Simulation summary

Calculations on the gas-phase ligand exchange TaH3Cp2 + SiH3N(CH3)2 → TaH2(N(CH3)2)Cp2 + SiH4 with ωB97X-D3(BJ) yield an entropy of activation at 298 K and 1 bar (singlet pathway, from separated reactants) of -213.3 J/(mol K) and a ZPE correction to the singlet barrier height measured from the isolated reactants of 13.1 kJ mol⁻¹.
Calculations on the gas-phase insertion Sn(CH3)4 + SiCl2 → Sn(SiCl2CH3)(CH3)3 with ωB97X-D3(BJ) yield an entropy of activation at 298 K and 1 bar (singlet pathway, from separated reactants) of -171.6 J/(mol K) and a ZPE correction to the singlet barrier height measured from the isolated reactants of 4.5 kJ mol⁻¹.
Calculations on the reaction Y* + 3 F* + CO(g) → Y vacancy + YF3(CO)(g) at a top Y atom (originally bonded to 8 F) on YF3(010) (A = 1.66 nm² per surface cell) with ωB97M-V//r2SCAN+rVV10 (remark: not checked against measurements) yield an overall ΔE per removed atom of 6.16 eV.
Calculations on an O atom (bonded to Si and Ge of the surface) of reacted RuO4 (split into O2Ru (on Ge and Si), O (on Si) and O (on Ge and Si)) on Si0.5Ge0.5(100) slab with one Si-bound OH and one Ge-bound H per dimer, alternating between the two sides of the row (coverage = 0.82/nm2) with r2SCAN ΔSCF on r2SCAN+rVV10 geometries (remark: not checked against measurements; one random arrangement of the alloy; other products may be lower) yield an O 1s binding energy shift relative to O bonded to Ru in gas-phase RuO4 of -4.38 eV, an O 1s binding-energy shift excluding final-state relaxation, relative to O bound to Ru in gaseous RuO4 of -2.92 eV and a core-hole screening part of the O 1s CLS relative to O bonded to Ru in an isolated RuO4 molecule of -1.46 eV.
Calculations on a C atom (bonded to 2 H, O and C) of intact adsorbed EtOH on chlorinated rutile TiO2(110), with 2.6 terminal Cl and 2.6 bridging Cl per nm² (coverage = 0.87/nm2) with HSE06 ΔSCF on r2SCAN+rVV10 geometries (remark: not checked against measurements) yield a C 1s binding energy shift relative to gas-phase C2H5OH (C bonded to 2 H, O and C) of 0.29 eV.
With r2SCAN+rVV10, we obtain for the band of the Si-O stretch of OH bonded to Si (the lower in wavenumber of 2 such; 10 modes per cell) at the reacting site before the step O-H* + HfCl4 → O-HfCl3* + HCl on (0001) face of 4H-SiC with each surface silicon capped by a single OH group (A_cell = 1.0 nm²) (remark: an idealized termination) a bond length averaged over the stretching bonds of 1.654 angstrom and a bond-projected interatomic force constant in Cartesian coordinates of 23.5 eV/Å².
With r2SCAN meta-GGA, we obtain for P_i migration in titanium disilicide in Cmcm (stable configuration: substitutional P plus the Si it ejects, evaluated at the highest-energy saddle for three-dimensional diffusion, 5 Si and 4 Ti around P, host Si shifted out of lattice positions) a Bader charge on P of -1.74 e and a Bader atomic volume of phosphorus of 16.8 Å^3.
Calculations on a Li_i center in zinc blende gallium monoarsenide in F-43m (defect charge of +1) with PBEsol (partly with r2SCAN force constants) + T-matrix (remark: not checked against measurements; the defect's scattering is probably a little low; a charged defect's resonance can depend on the cell's size) yield a lowest frequency of resonant phonon scattering, identified from phase shifts, sharp or broad of 3.2 THz.
With LAK with a full core hole on r2SCAN geometries, we obtain for an O atom (of a hydroxyl; neighbours Ga at 1.85 Å (which has 4 O), Ga at 1.87 Å (4 O); H at 1.053 Å; 1.05 Å from the defect) at interstitial H (charge +1; as a hydroxyl; nearest metals Ga at 2.2 Å, Ga at 2.4 Å, Ga at 2.6 Å, Ga at 3.1 Å and Zn at 3.3 Å) in amorphous Ga-Zn oxide (Ga:Zn = 2:1) (remark: such values missed their lab check; a learned potential made the glass) an E_onset(with defect) − E_onset(without defect) for the same atom's O K-edge absorption of 2.28 eV and an E_centroid(with defect) − E_centroid(without defect) for the same atom's O K-edge absorption of 1.37 eV.
Calculations on gaseous PtCpMe3 (name: (cyclopentadienyl)trimethylplatinum) with ωB97X-D3(BJ) yield a ZPE of 5.341 eV.
With r2SCAN meta-GGA, we obtain for MoPt2-type Pt2W (remark: not checked against measurements) an open-sheet share of the Fermi surface area of 96 % and a closed hole pocket share of the Fermi surface area of 4 %.
With LAK on r2SCAN geometries, we obtain for an In atom (bonded to 6 O; 3.72 Å from the defect) at an O vacancy holding two H (charge +2; as one H on metal and a hydroxyl; the missing O was bonded to 3 In and 1 Ga; nearest metals In at 2.1 Å, Ga at 2.2 Å, In at 2.2 Å, In at 2.5 Å and In at 3.4 Å) in amorphous In-Ga oxide (In:Ga = 3:1) (remark: such values missed their lab check, which had only other elements; a learned potential made the glass) a ¹¹⁵In quadrupole coupling C_Q (eQV_zz/h) of 166 MHz.
Calculations on the reaction Cl* → Cl(g) (desorption of a radical) at a surface In atom on otherwise clean InP(110) (a neighbouring P bears nothing, 1.47 nm² cell) with RPBE//r2SCAN+rVV10 (remark: not checked against measurements) yield a desorption energy of 2.06 eV.
With ωB97M-V/SMD//B3LYP-D4, we obtain for Si-H bond oxidation by HO2⁻ in water, with the SiH2(NH2)-H cluster representing hydrogen-rich nitride or polysilazane (multistep oxidation in 1 M etchant with 3 extra explicit solvent waters) (remark: this method missed its lab check) a Gibbs free energy change from the separated reactants to the product complex at 25 °C of -440.2 kJ mol⁻¹.
Calculations on H2* → 2 H* on silicon-terminated tetragonal WSi2(112) precovered with 12.1 oxygen atoms per square nanometre (lateral cell area: 1.24 nm²) with rev-vdW-DF2 (remark: this method missed its lab check on clean surfaces' barriers; the surface itself rearranges; the barrier may be too high, as the path starts above the reactants' lowest state; the layer rearranges into a higher form than its reference, and a lower one may exist; may include a further rebuilding of the surface) yield an activation barrier relative to the adsorbed reactant of 0.92 eV.
With HSE06 hybrid DFT, we obtain for Al on Si's site next to B on Si's site in β-Si3N4 in P63/m (in its lowest form at each charge) (remark: the pair may not be bound; not checked against measurements) a relaxation volume ΔV_rel of the -2 charge state, Fermi energy at the valence band edge of -2.0 Å^3, a relaxation volume (charge state -2, electron reservoir at the CBM) of -6.4 Å^3, a change in formation energy per unit tensile biaxial strain in the (001) plane for charge state -2 with the Fermi level at the valence band maximum of 76 meV/%, a strain derivative of the defect formation energy for uniaxial stress along [100] (tensile strain positive), charge state -2, E_F at the VBM, minimum over defect orientations of 1 meV/% and a formation energy change per unit tensile strain under [100] uniaxial stress, highest value over orientations, q = -2, E_F at the valence band maximum of 40 meV/%.